| compound | method | remark | result | lab value |
|---|---|---|---|---|
| InAs/In₀.₂₅Al₀.₇₅As₀.₅₆₂₅Sb₀.₄₃₇₅ heterostructure on InP(001) | HSE06 + SOC | - | conduction-band offset (second layer minus the first layer) 1.15 eV; valence-band offset (first layer minus the second layer) 0.0216 eV; calculated Eg(first layer) 0.319 eV; calculated Eg(second layer) 1.49 eV | - |
| InAs/In₀.₅Al₀.₅As heterostructure on InAs₀.₅P₀.₅(001) | HSE06 + SOC | - | conduction-band offset (second layer minus the first layer) 0.656 eV; valence-band offset (first layer minus the second layer) 0.268 eV; calculated Eg(first layer) 0.315 eV; calculated Eg(second layer) 1.24 eV | - |
| InAs/In₀.₀₆₂₅Al₀.₉₃₇₅As₀.₆₂₅Sb₀.₃₇₅ heterostructure on InP(001) | HSE06 + SOC | - | conduction-band offset (second layer minus the first layer) 1.03 eV; valence-band offset (first layer minus the second layer) 0.200 eV; calculated Eg(first layer) 0.319 eV; calculated Eg(second layer) 1.55 eV | - |
| In₀.₁₈₇₅Ga₀.₈₁₂₅As/In₀.₁₈₇₅Ga₀.₈₁₂₅As₀.₈₇₅P₀.₁₂₅ heterostructure on GaAs(001) | HSE06 + SOC | - | conduction-band offset (second layer minus the first layer) 0.0707 eV; valence-band offset (first layer minus the second layer) 0.0593 eV; calculated Eg(first layer) 1.03 eV; calculated Eg(second layer) 1.16 eV | - |
| GaAs₀.₀₆₂₅Sb₀.₉₃₇₅/AlAs heterostructure on In₀.₄₇Al₀.₅₃As(110) | HSE06 + SOC | - | conduction-band offset (second layer minus the first layer) 0.0809 eV; valence-band offset (first layer minus the second layer) 1.36 eV; calculated Eg(first layer) 0.382 eV; calculated Eg(second layer) 1.83 eV | - |
| AlP₀.₈₁₂₅Sb₀.₁₈₇₅/GaP heterostructure on GaP(110) | HSE06 + SOC | - | conduction-band offset (second layer minus the first layer) 0.817 eV; valence-band offset (first layer minus the second layer) 0.297 eV; calculated Eg(second layer) 2.22 eV | - |
| In₀.₂₅Ga₀.₇₅As₀.₇₅Sb₀.₂₅/In₀.₁₂₅Al₀.₆₂₅Ga₀.₂₅As₀.₅Sb₀.₅ heterostructure on InP(001) | HSE06 + SOC | - | conduction-band offset (second layer minus the first layer) 0.823 eV; valence-band offset (first layer minus the second layer) 0.167 eV; calculated Eg(first layer) 0.534 eV; calculated Eg(second layer) 1.52 eV | - |
| In₀.₃₇₅Ga₀.₆₂₅As₀.₃₇₅Sb₀.₆₂₅/In₀.₂₅Al₀.₇₅As₀.₁₂₅Sb₀.₈₇₅ heterostructure on GaSb(001) | HSE06 + SOC | - | conduction-band offset (second layer minus the first layer) 0.922 eV; valence-band offset (first layer minus the second layer) 0.169 eV; calculated Eg(first layer) 0.284 eV; calculated Eg(second layer) 1.37 eV | - |
| In0.5625Ga0.4375As/In0.5Al0.5As0.75P0.25 on InP(001) | HSE06 + SOC | - | conduction-band offset (second layer minus the first layer) 0.646 eV; valence-band offset (first layer minus the second layer) 0.341 eV; calculated Eg(first layer) 0.601 eV; calculated Eg(second layer) 1.59 eV | - |
| GaAs0.5P0.5/Zn0.75Mg0.25S0.625Se0.375 on GaAs0.5P0.5(110) | HSE06 + SOC | this method failed a lab check: barrier for electrons | conduction-band offset (second layer minus the first layer) -0.254 eV | - |
| In0.5625Al0.125Ga0.3125As/In0.125Al0.875As0.5Sb0.5 on InP(001) | HSE06 + SOC | - | conduction-band offset (second layer minus the first layer) 0.859 eV; valence-band offset (first layer minus the second layer) -0.119 eV; calculated Eg(first layer) 0.771 eV; calculated Eg(second layer) 1.51 eV | - |
| Ge0.9375Sn0.0625/Si0.59375Ge0.40625 on Si0.5Ge0.5(001) | HSE06 + SOC | - | conduction-band offset (second layer minus the first layer) -0.267 eV; valence-band offset (first layer minus the second layer) 0.712 eV; calculated Eg(first layer) 0.479 eV; calculated Eg(second layer) 0.924 eV | - |
| Si/Ge heterostructure on Si₀.₉₆Ge₀.₀₄(110) | HSE06 + SOC | - | conduction-band offset (second layer minus the first layer) 0.177 eV; valence-band offset (first layer minus the second layer) -1.08 eV; calculated Eg(first layer) 1.11 eV; calculated Eg(second layer) 0.214 eV | the interface of Ge with Si: conduction band offset 0.15 eV (in size, n-n heterojunction, mostly alloyed junctions, I-V and C-V); the interface of Si with Ge: valence band offset 0.39 eV (Ge's edge is the higher, (001) face, Ge deposited by CVD on (001) Si, probably not pseudomorphic, reverse-bias capacitance) |
| β-Al₀.₅In₀.₂₅Ga₁.₂₅O₃/β-Al₁.₅Ga₀.₅O₃ heterostructure on β-Al₀.₇₅Ga₁.₂₅O₃(−201) | a dielectric-dependent hybrid + SOC | - | conduction-band offset (second layer minus the first layer) 1.00 eV; calculated Eg(first layer) 5.25 eV; calculated Eg(second layer) 6.86 eV | - |
| Al₀.₅₆₂₅Ga₀.₄₃₇₅N/In₀.₁₂₅Al₀.₈₇₅N heterostructure on ZnO(0001) | HSE06 + SOC | - | conduction-band offset (second layer minus the first layer) 0.0225 eV; calculated Eg(first layer) 3.95 eV; calculated Eg(second layer) 4.15 eV | - |
| In₀.₇₅Al₀.₂₅As/In₀.₁₈₇₅Al₀.₀₆₂₅Ga₀.₇₅Sb heterostructure on In₀.₇₅Al₀.₂₅As(001) | HSE06 + SOC | - | conduction-band offset (second layer minus the first layer) 0.638 eV; valence-band offset (first layer minus the second layer) -0.905 eV; calculated Eg(first layer) 0.851 eV; calculated Eg(second layer) 0.584 eV | - |